Calculated properties

tetragonal Ga$_{2}$Y in I4$_{1}$/amd, no. 141; DFT (r2SCAN); reflectance (450 nm): 42 %; reflectance (550 nm): 41 %; reflectance (633 nm): 42 %; reflectance (650 nm): 43 %
tetragonal GaRh$_{4}$La$_{2}$Ge$_{3}$ in P$\bar{4}$m2, no. 115; DFT (r2SCAN); reflectance (450 nm): 47 %; reflectance (550 nm): 47 %; reflectance (633 nm): 50 %; reflectance (650 nm): 50 %
tetragonal Sn$_{4}$Pt$_{3}$NiBa$_{2}$ in P$\bar{4}$m2, no. 115; DFT (r2SCAN); reflectance (450 nm): 45 %; reflectance (550 nm): 55 %; reflectance (633 nm): 62 %; reflectance (650 nm): 63 %
orthorhombic Cu$_{5}$Pd$_{6}$Mg in Immm, no. 71; DFT (r2SCAN); reflectance (450 nm): 56 %; reflectance (550 nm): 62 %; reflectance (633 nm): 64 %; reflectance (650 nm): 64 %